formula & symmetry & theory & energy above the ground-state hull [meV/atom] & crystallographic density Dx [g/cm³] \\
\hline
O8 Sn1 V2 W1 & Cmmm & r2SCAN+U & 63 & 6.66 \\